Computed values

PdTeO3 [C2/m] by r2SCAN+rVV10 -> E above hull 75 meV per atom, cohesive energy Ec 3.94 eV atom⁻¹, ρ 6.99 g/cm³, ΔEf with SOC -0.832 eV atom⁻¹